## orthorhombic Sr<sub>6</sub>MgAg<sub>2</sub> (Immm)
r2SCAN results
magnetization: 0.022 T
degree of spin polarisation at the Fermi energy: 3 %

## tetragonal NbAgAu<sub>2</sub> (P4/mmm)
r2SCAN results
volume-normalized absorption cross section of a small nanosphere in water (400–700 nm): 21 μm²/μm³
volume-normalized absorption cross section of a small nanosphere in water (700–1350 nm): 4.0 μm²/μm³

## tetragonal KEuCu<sub>2</sub>F<sub>8</sub> (I422)
r2SCAN+U results
energy above the convex hull: 18 meV atom⁻¹
density: 4.68 g/cm3

## CaGd2O4 (Cmcm)
HSE06 results
calculated smallest valence-to-conduction band separation at the same k-point: 4.55 eV